Computed values

monoclinic ZrO<sub>2</sub> (P2<sub>1</sub>/c, No. 14), vanadium incorporated on the Zr sublattice, charge +2, spin 1/2, about C1 symmetry, nucleus: Zr with 7 O at 2.03 to 2.23 Å, 2.22 Å from the atom with the most spin; PBEsol on HSE06 geometries (remark: hardly checked against measurements for such a metal; a lower, rearranged state exists; the isotropic part is numerically unsure by about 3 MHz; the isotropic part lacks core polarization); isotropic ⁹¹Zr hyperfine coupling a: 7.22 MHz